Compound  Symmetry  Method  CIE 1976 lightness  a* value  b* coordinate in CIELAB colour space  Colour coordinate C* (CIELAB)
In1 Mg2 Pt3  #65  r²SCAN  78  4  0.00  4
Au1 Ba2 Ge1 Si2  #69  r²SCAN  71  -1  3  3
CaPdP  Pmc21  r²SCAN  74  -2  -1  2
Ba3 Pd2 Sb4  #12  r2SCAN+rVV10  70  3  -2  4
Ba3Bi2MgO9  P-3m1  r²SCAN  46  1  2  2
Ca1 In6 Ni1  #123  r²SCAN  85  0.00  -2  2
SrCu2Sn2  C2/m  r²SCAN  75  0.00  1  1
Sr3Mg6In5  Immm  r²SCAN  86  0.00  2  2
C1 Ni1 Pd1 Sc2  #123  r²SCAN  77  -5  15  16
Sc3Sn  P63/mmc  r²SCAN  77  -3  8  8
KAu  Pm-3m  r²SCAN  65  -1  -3  4
Rh1 Sc2 Y1  #71  r²SCAN  76  0.00  6  6
LaRh2Zn4  P42/mnm  r²SCAN  81  -2  3  3
Ag1 Pd3 Sb8  #148  r²SCAN  83  0.00  -2  2
La4Ir2Sn  Cmcm  r²SCAN  75  -3  1  3
ordered MgGa0.5Al0.5  #123  r²SCAN  91  -1  -3  3
B18 Ba2 La1  #123  r²SCAN  59  -5  -3  6
La4 Pd5 Pt2  #10  r²SCAN  73  -1  0.00  1
Au1 Cu2 Sb8 Y4  #121  r²SCAN  75  0.00  -1  1
Pd6InTe2  P-62m  r²SCAN  80  1  3  3
CaMgPd2Ge2  P-3m1  r²SCAN  83  -1  34  34
Ga2 Mg4 Pd1  #65  r²SCAN  84  3  0.00  3
Al1 Ce1 Ni1  #189  r²SCAN  77  1  -4  5
Nb1 Rh1 Ta1 V1  #99  r²SCAN  83  -2  8  8